First-principles data

We ran one-shot HSE06 on r²SCAN+rVV10 orbitals and geometries on an unsupported (110) nanosheet comprising 6 cationic layers of t-Hf0.5Zr0.5O2 (P42/nmc) (orientation referred to a 3.6 Å × 3.6 Å × 5.2 Å cell, cation planes alternately Hf and Zr, 1 surface O per 26 Å² on each face replaced with 2 F apiece) (remark: not checked against measurements; the bare film is only metastable; it may have no barrier to the lower form; only metastable) and found that its energy of the exchange reaction between the bare film and HF, evolving H2O, per O replaced by 2 F (negative if exothermic) is -2.537 eV and its ionization potential change ΔI compared with the bare slab (bulk valence band top to vacuum level, both faces averaged) is 0.42 eV. We ran r²SCAN on r²SCAN+rVV10 geometries on a free-standing (110) film of 8 cation layers cut from tetragonal (P42/nmc) ZrO2 (indexed on a 3.6 × 3.6 × 5.2 Å cell, with 2 H2O taken up on each face per 26 Å² cell) (remark: the same calculation in r2SCAN+rVV10 missed its lab check; the bare film is only metastable) and found that its adsorption energy per H2O relative to the bare film (negative if favorable) is -1.677 eV. We ran one-shot HSE06 on r²SCAN+rVV10 orbitals and geometries on an unsupported 6-cation-layer (101) slab cleaved from ferroelectric o-HfO2 (Pca21) (c as the polar axis, 1×2 slab, 1 O²⁻ removed from the negative side and placed on the positive side in each 73 Å² cell) (remark: not checked against measurements; the bare film is only metastable) and found that its (E − E_bare)/N for N charge pairs placed on the film's surfaces is -1.852 eV and its ionization potential change ΔI compared with the bare slab (bulk valence band top to vacuum level, both faces averaged) is 0.14 eV.